Calculated properties

Crystal	Space group	System	Functional	Remark	Result
Zr$_4$CuC$_2$N	R$\bar{3}$m	-	PBEsol	-	elastic constant C33 247.4 GPa; elastic constant C44 113.0 GPa; Poisson's ratio (Hill average) 0.257; longitudinal speed of sound in a polycrystal 6.872 km/s; transverse speed of sound in a polycrystal 3.929 km/s; elastic Debye temperature 541.2 K
Mg$_4$CuZn	-	film, in (100) orientation,, ca. 13 Å thick, outermost magnesium exchanged for calcium	r²SCAN	-	density of states within about 0.2 eV of the Fermi level 0.508 states/eV per atom
ordered Hf$_{0.5}$Ti$_{0.5}$NbO$_4$	Pm	-	PBEsol	-	density of states within about 0.4 eV of the Fermi level 0.238 states/eV per atom
HfGe$_2$	C2/c	zirconium dopant on a hafnium site, 1 of 10 replaced	HSE06	-	density of states within about 0.4 eV of the Fermi level 0.237 states/eV per atom
Nb$_2$NiSi$_2$	Immm	-	LDA	-	formation energy -0.79 eV per atom
Zn3Ta2O8	C2/c	Au substituting for Zn (site 2 of 2), 1 in 6	LDA	doubtful: it includes the strain energy of another functional's geometry	substitution energy 5.01 eV
CsRbPdH$_4$	I$\bar{4}$m2	-	HISS	-	shear modulus (Hill average) 5.67 GPa; Young's modulus (Hill average) 14.88 GPa; highest zone-centre vibration of the computed cell 1897 cm⁻¹; energy of mixing from Rb2PdH4 and Cs2PdH4 in the I4/mmm structure 6.451 meV/atom; Poisson's ratio (Hill average) 0.312; longitudinal speed of sound in a polycrystal 2.489 km/s
Ba$_2$Au$_6$Tl$_3$In$_3$	Pm	-	r2SCAN+D3(BJ)-ATM	-	formation energy -0.48 eV per atom
CrIr$_4$	-	film, in (110) orientation,, ~8 Å thick ({210} of the parent cubic lattice), outermost Ir replaced by Ni	LDA	doubtful	work function 5.17 eV
FeCo$_5$Ni$_2$	I4/mmm	(100)-oriented surface, 3.5 Å thick layer	r²SCAN	-	mean distance to the nearest neighbour 2.405 Å; distance between the film's outermost nuclei 1.923 Å; shortest distance between two atoms 2.388 Å
V$_2$MoAl	P4$_2$/mmc	tungsten dopant on a molybdenum site, x_W = 12.5%	MVS	-	density of states within about 0.4 eV of the Fermi level 1.103 states/eV per atom
ZrNb$_3$C$_4$	R$\bar{3}$m	neutral zirconium vacancy, 32-atom supercell	BEEF-vdW	-	density of states within about 0.4 eV of the Fermi level 0.344 states/eV per atom